## NaBaBO3 (C2/m)
OFR2 results
energy of formation: -2.58 eV/atom

## tetragonal AuBO2 (#122)
RPA@r²SCAN results
energy of formation: -1.17 eV/atom